First-principles data

r²SCAN predicts that MnCoSb (Fm$\bar{3}$m, No. 225) has an rms atomic displacement of manganese per Cartesian direction at 298 K of 0.086 Å, an rms atomic displacement of cobalt per Cartesian direction at 298 K of 0.068 Å and an rms atomic displacement of antimony per Cartesian direction at 298 K of 0.070 Å.
r²SCAN gives tetragonal PrCo2Ge2 (I4/mmm) an rms atomic displacement of praseodymium per Cartesian direction at 298 K of 0.073 Å, an rms atomic displacement of cobalt per Cartesian direction at 298 K of 0.074 Å and an rms atomic displacement of germanium per Cartesian direction at 298 K of 0.073 Å.
r²SCAN gives thiospinel CuRh$_{2}$S$_{4}$ an rms atomic displacement of copper per Cartesian direction at 298 K of 0.096 Å, an rms atomic displacement of rhodium per Cartesian direction at 298 K of 0.079 Å and an rms atomic displacement of sulfur per Cartesian direction at 298 K of 0.081 Å.
r²SCAN gives SmNiGa$_{2}$ (Cmmm, No. 65) an rms atomic displacement of samarium per Cartesian direction at 298 K of 0.084 Å, an rms atomic displacement of nickel per Cartesian direction at 298 K of 0.079 Å and an rms atomic displacement of gallium per Cartesian direction at 298 K of 0.088 Å.
r²SCAN predicts that LaNiBN (P4/nmm) has an rms atomic displacement of lanthanum per Cartesian direction at 298 K of 0.071 Å, an rms atomic displacement of nickel per Cartesian direction at 298 K of 0.077 Å, an rms atomic displacement of boron per Cartesian direction at 298 K of 0.089 Å and an rms atomic displacement of nitrogen per Cartesian direction at 298 K of 0.085 Å.
r²SCAN gives InRuO$_{4}$ (P2$_{1}$/c, No. 14) an rms atomic displacement of indium per Cartesian direction at 298 K of 0.070 Å, an rms atomic displacement of ruthenium per Cartesian direction at 298 K of 0.054 Å and an rms atomic displacement of oxygen per Cartesian direction at 298 K of 0.078 Å.
r²SCAN predicts that MgZn$_{2}$O$_{3}$ (Imm2, No. 44) has an rms atomic displacement of magnesium per Cartesian direction at 298 K of 0.081 Å, an rms atomic displacement of zinc per Cartesian direction at 298 K of 0.084 Å and an rms atomic displacement of oxygen per Cartesian direction at 298 K of 0.082 Å.
r2SCAN+rVV10 gives orthorhombic Bi2Se3 (Pnma) an rms atomic displacement of bismuth per Cartesian direction at 298 K of 0.127 Å and an rms atomic displacement of selenium per Cartesian direction at 298 K of 0.116 Å.
r2SCAN+rVV10 predicts that KNiPS$_{4}$ (P4$_{2}$/mnm, No. 136) has an rms atomic displacement of potassium per Cartesian direction at 298 K of 0.194 Å, an rms atomic displacement of nickel per Cartesian direction at 298 K of 0.146 Å, an rms atomic displacement of phosphorus per Cartesian direction at 298 K of 0.154 Å and an rms atomic displacement of sulfur per Cartesian direction at 298 K of 0.168 Å.
r2SCAN+rVV10 gives BaGeSe2 (Pmc21) an rms atomic displacement of barium per Cartesian direction at 298 K of 0.106 Å, an rms atomic displacement of germanium per Cartesian direction at 298 K of 0.125 Å and an rms atomic displacement of selenium per Cartesian direction at 298 K of 0.116 Å.
r²SCAN gives LiScPdGe (F$\bar{4}$3m, No. 216) an rms atomic displacement of lithium per Cartesian direction at 298 K of 0.119 Å, an rms atomic displacement of scandium per Cartesian direction at 298 K of 0.079 Å, an rms atomic displacement of palladium per Cartesian direction at 298 K of 0.084 Å and an rms atomic displacement of germanium per Cartesian direction at 298 K of 0.077 Å.
r²SCAN predicts that CuAl (C2/m, No. 12) has an rms atomic displacement of copper per Cartesian direction at 298 K of 0.089 Å and an rms atomic displacement of aluminum per Cartesian direction at 298 K of 0.079 Å.